## P-3m1 Ag2F (01-11)/P2_1/m V2O5 (001) Schottky contact
r²SCAN+rVV10 with HSE06 band edges results
remark: this method failed a lab check: a barrier's change between two metals on one substrate
n-type barrier height: 0.35 eV
p-type barrier height: 2.48 eV

## Im-3m Ra (100)/P-1 HfZrO4 (001) [baddeleyite (001)] Schottky contact
r²SCAN+rVV10 with HSE06 band edges results
remark: this method failed a lab check: a barrier's change between two metals on one substrate
n-type barrier height: 0.58 eV
p-type barrier height: 4.78 eV

## Pt(111) on PbWO4(101) (scheelite structure)
r²SCAN+rVV10 with HSE06 band edges results
n-type barrier height: 2.65 eV

## amorphous SnO2 on 4H-SiC
r²SCAN with hybrid band edges results
remark: a learned potential made the glass; this method failed a lab check: barrier for electrons
CBO (SnO2 relative to 4H-SiC): -2.312 eV

## ErSi–Si (110) interface, with In segregated at the interface
r²SCAN with HSE06 band edges results
remark: this method failed its lab check; 4f levels left out
n-type barrier height: 0.55 eV
p-type barrier height: 0.57 eV

## film of R-3m BaTiF6 (01-12) on I-42d SiO2 (100)
r²SCAN+rVV10 with HSE06 band edges results
VBO (BaTiF6 relative to SiO2): -1.03 eV
CBO (BaTiF6 relative to SiO2): -2.22 eV

## cobalt substitution for nickel at the NiSi2(110)/Si(110) interface, 1.59 x 10^14 cm^-2
HSE results
remark: an idealized interface; the same calculation in r2SCAN failed its lab check
Schottky barrier height for electrons, φBn: 0.45 eV
hole barrier height: 0.70 eV

## P41212 MgAs4(100) on F-43m SiGe(110)
r²SCAN+rVV10 with HSE06 band edges results
VBO (MgAs4 relative to SiGe): -0.61 eV
CBO (MgAs4 relative to SiGe): -0.21 eV